[PBEsol] H₂CdGeO₄ (space group Pm), under biaxial strain of +1% in the (001) plane, other dimensions fixed (remark: doubtful): shortest Cd–neighbor distance in the first coordination shell = 2.221 angstrom